Computed values

Q: What does transition-state theory with Eckart tunneling on r2SCAN-D4//ωB97X-D3(BJ) give for the gas-phase reaction Al(CH3CH(CH3)O)(CH3)2 + Si(NH2)(OSiH3)3 → Al(CH3CH(CH3)O)(CH3)(NH2) + Si(CH3)(OSiH3)3 (second reactant: a molecular model of an amino group on oxide; surface modeled: silicon oxynitride) (remark: not checked against measurements)?
A: The log₁₀[k∞(100 °C)/(cm³ molec⁻¹ s⁻¹)] is -22.9, the log₁₀[k∞(200 °C)/(cm³ molec⁻¹ s⁻¹)] is -22.2, the log₁₀[k∞(300 °C)/(cm³ molec⁻¹ s⁻¹)] is -21.6 and the log₁₀[k∞(400 °C)/(cm³ molec⁻¹ s⁻¹)] is -21.2.

Task: estimate the transition-state theory with Eckart tunneling on PBE0-D3(BJ)//ωB97X-D3(BJ) result for the gas-phase formation of MoO(CH3)Cl3 and Ga(CH3)2Cl from MoOCl4 and Ga(CH3)3 via ligand exchange (remark: not checked against measurements; overstated, as the saddle lies below the reactants).
Answer: log₁₀[k∞(100 °C)/(cm³ molec⁻¹ s⁻¹)] -15.6, log₁₀[k∞(200 °C)/(cm³ molec⁻¹ s⁻¹)] -15.6, log₁₀[k∞(300 °C)/(cm³ molec⁻¹ s⁻¹)] -15.5 and log₁₀[k∞(400 °C)/(cm³ molec⁻¹ s⁻¹)] -15.4

Task: estimate the transition-state theory with Eckart tunneling on PBE0-D3(BJ)//ωB97X-D3(BJ) result for the gas-phase reaction CoCp(CO)2 + Si(OCH3)(OSiH3)3 → Co(CH3O)(CO)2 + Si(OSiH3)3(cyclo[CHCHCHCHCH]) (second reactant: a molecular model of a methoxy group; surface modeled: silica) (remark: not checked against measurements; a lower saddle may exist; needs a change of spin, so may be far slower; another path, which needs no crossing of spins, may set the rate).
Answer: log10 k (k in cm³ molecule⁻¹ s⁻¹, 100 °C, triplet path, high-pressure limit) -39.0, log10 k (k in cm³ molecule⁻¹ s⁻¹, 200 °C, triplet path, high-pressure limit) -34.2, log10 k (k in cm³ molecule⁻¹ s⁻¹, 300 °C, triplet path, high-pressure limit) -31.1 and log10 k (k in cm³ molecule⁻¹ s⁻¹, 400 °C, triplet path, high-pressure limit) -28.9

Task: estimate the transition-state theory with Eckart tunneling on ωB97M-V//ωB97X-D3(BJ) result for the gas-phase abstraction Cu(P(CH3)3)(acac) + H → Cu(CH3C(O)CHC(CH2)O)(P(CH3)3) + H2 (acac: acetylacetonate) (remark: not checked against measurements).
Answer: log₁₀[k∞(100 °C)/(cm³ molec⁻¹ s⁻¹)] -14.6, log₁₀[k∞(200 °C)/(cm³ molec⁻¹ s⁻¹)] -13.8, log₁₀[k∞(300 °C)/(cm³ molec⁻¹ s⁻¹)] -13.3 and log₁₀[k∞(400 °C)/(cm³ molec⁻¹ s⁻¹)] -12.8

Task: estimate the transition-state theory with Eckart tunneling on r2SCAN-D4//ωB97X-D3(BJ) result for the vapor-phase conversion of Pt(CH3)2(CO)2 and N2O to PtO(CH3)2(CO)2 and N2 via oxygen transfer (remark: the same calculation in ωB97M-V missed its lab check on rates; a far lower saddle may exist).
Answer: log₁₀[k∞(100 °C)/(cm³ molec⁻¹ s⁻¹)] -43.6, log₁₀[k∞(200 °C)/(cm³ molec⁻¹ s⁻¹)] -37.0, log₁₀[k∞(300 °C)/(cm³ molec⁻¹ s⁻¹)] -32.8 and log₁₀[k∞(400 °C)/(cm³ molec⁻¹ s⁻¹)] -29.7

Task: estimate the transition-state theory with Eckart tunneling on PW6B95-D3(BJ)//ωB97X-D3(BJ) result for the gas-phase ligand exchange Ti(CH3)Cl3 + SiH2I2 → TiCl3I + SiH2ICH3 (remark: not checked against measurements).
Answer: log₁₀[k∞(100 °C)/(cm³ molec⁻¹ s⁻¹)] -28.7, log₁₀[k∞(200 °C)/(cm³ molec⁻¹ s⁻¹)] -26.1, log₁₀[k∞(300 °C)/(cm³ molec⁻¹ s⁻¹)] -24.5 and log₁₀[k∞(400 °C)/(cm³ molec⁻¹ s⁻¹)] -23.3

Q: What does transition-state theory with Eckart tunneling on PBE0-D3(BJ)//ωB97X-D3(BJ) give for the gas-phase reaction TiFI3 + HI → TiI4 + HF (remark: the same calculation in ωB97M-V missed its lab check on rates)?
A: The log₁₀[k∞(100 °C)/(cm³ molec⁻¹ s⁻¹)] is -21.9, the log₁₀[k∞(200 °C)/(cm³ molec⁻¹ s⁻¹)] is -20.2, the log₁₀[k∞(300 °C)/(cm³ molec⁻¹ s⁻¹)] is -19.0 and the log₁₀[k∞(400 °C)/(cm³ molec⁻¹ s⁻¹)] is -18.2.

Task: estimate the transition-state theory with Eckart tunneling on ωB97M-V//ωB97X-D3(BJ) result for the gas-phase abstraction Pt(CH3)3Cp + O → Pt(CH2)(CH3)2Cp + OH (remark: not checked against measurements).
Answer: log₁₀[k∞(100 °C)/(cm³ molec⁻¹ s⁻¹)] -12.6, log₁₀[k∞(200 °C)/(cm³ molec⁻¹ s⁻¹)] -12.5, log₁₀[k∞(300 °C)/(cm³ molec⁻¹ s⁻¹)] -12.4 and log₁₀[k∞(400 °C)/(cm³ molec⁻¹ s⁻¹)] -12.3

Task: estimate the transition-state theory with Eckart tunneling on CCSD(T)//ωB97X-D3(BJ) result for the gas-phase reaction SiH2I2 + PH3 → PH2SiHI2 + H2 (remark: the same calculation in ωB97M-V missed its lab check on rates; its basis overbinds saddles with such heavy atoms, so the barrier is probably too low).
Answer: log₁₀[k∞(100 °C)/(cm³ molec⁻¹ s⁻¹)] -45.0, log₁₀[k∞(200 °C)/(cm³ molec⁻¹ s⁻¹)] -38.6, log₁₀[k∞(300 °C)/(cm³ molec⁻¹ s⁻¹)] -34.3 and log₁₀[k∞(400 °C)/(cm³ molec⁻¹ s⁻¹)] -31.1

Task: estimate the transition-state theory with Eckart tunneling on r2SCAN-D4//ωB97X-D3(BJ) result for the gas-phase formation of RuOF3I and AlFI2 from RuOF4 and AlI3 via ligand exchange (remark: not checked against measurements; in ωB97M-V at 300 °C it's limited by collisions, so only an upper bound; overstated, as the saddle lies below the reactants).
Answer: log₁₀[k∞(100 °C)/(cm³ molec⁻¹ s⁻¹)] -9.7, log₁₀[k∞(200 °C)/(cm³ molec⁻¹ s⁻¹)] -9.7, log₁₀[k∞(300 °C)/(cm³ molec⁻¹ s⁻¹)] -9.6 and log₁₀[k∞(400 °C)/(cm³ molec⁻¹ s⁻¹)] -9.6

Q: What does transition-state theory with Eckart tunneling on r2SCAN-D4//ωB97X-D3(BJ) give for the gas-phase reaction Mo(MeCp)(CO)(NO) + C6H5OH → MoH(OC6H5)(MeCp)(CO)(NO) (second reactant: a molecular model of a phenolic hydroxyl; surface modeled: an oxidised carbon mask, or a resist) (remark: not checked against measurements; overstated, as the saddle lies below the reactants)?
A: The log₁₀[k∞(100 °C)/(cm³ molec⁻¹ s⁻¹)] is -10.6, the log₁₀[k∞(200 °C)/(cm³ molec⁻¹ s⁻¹)] is -11.8, the log₁₀[k∞(300 °C)/(cm³ molec⁻¹ s⁻¹)] is -12.5 and the log₁₀[k∞(400 °C)/(cm³ molec⁻¹ s⁻¹)] is -13.0.

Q: What does transition-state theory with Eckart tunneling on r2SCAN-D4//ωB97X-D3(BJ) give for the gas-phase formation of WO2BrCl and BBr2Cl from WO2Cl2 and BBr3 via ligand exchange (remark: not checked against measurements)?
A: The log₁₀[k∞(100 °C)/(cm³ molec⁻¹ s⁻¹)] is -20.5, the log₁₀[k∞(200 °C)/(cm³ molec⁻¹ s⁻¹)] is -19.5, the log₁₀[k∞(300 °C)/(cm³ molec⁻¹ s⁻¹)] is -18.7 and the log₁₀[k∞(400 °C)/(cm³ molec⁻¹ s⁻¹)] is -18.2.